First-principles data

[HLE17] orthorhombic CFN (space group Pmmn): calculated Eg^dir = 6.851 eV
[evGW0@PBEsol] monoclinic AsS2 (space group C2/m): calculated Eg^dir = 1.945 eV
[evGW0@PBEsol] monoclinic AlSBr (space group P2_1/m): calculated Eg^dir = 5.657 eV
[r²SCAN] triclinic TeSe3O (space group P1), -1.5% (001) biaxial strain: calculated Eg^dir = 1.455 eV